DFT results

crystal & space group & system & method & result \\
\hline
rhombohedral Ba$_3$BiNaO$_6$ & R$\bar{3}$c, No. 167 & at T = 600 K & DFT (r2SCAN) & grain-interior phonon thermal conductivity parallel to a at 100 nm grain size 1.4 W/m·K; b-axis κ$_{ph}$ within one 100 nm crystallite 1.4 W/m·K; c-axis lattice thermal conductivity of a single 100 nm grain 1.5 W/m·K \\
rhombohedral Br$_3$RhTe$_6$ & R$\bar{3}$c, No. 167 & - & r²SCAN and r²SCAN+rVV10 & high-frequency dielectric constant 10.0; ionic permittivity 12.0; optical index n 3.16; birefringence Δn 0.749; sub-gap reflectivity R 0.270; α$_e$ 55.3 Å³ per formula unit \\
orthorhombic B$_2$NiW$_2$ & Immm, No. 71 & - & PBEsol+SOC & plasma frequency along the a axis 2.4 eV; b-axis plasma energy 2.5 eV; ħω_p,c 2.1 eV \\
Nb10Si6C & P-31m & - & DFT (r2SCAN) & ρ (I ∥ a) at 300 K 47 μΩ-cm; resistivity parallel to c at 300 K 46 μΩ-cm \\